Calculated properties

We ran DFT-PBEsol on Ga₅AlN₆ (No. 156) (+0.5% uniaxial strain along [11-20]) and found that its calculated minimum direct band gap is 2.111 eV.
When Ga₄As₃Sb (No. 38) is calculated with SevenNet-l3i5 (machine-learned potential) (remark: without LO-TO splitting), the ω_max(Γ) is 215 cm⁻¹.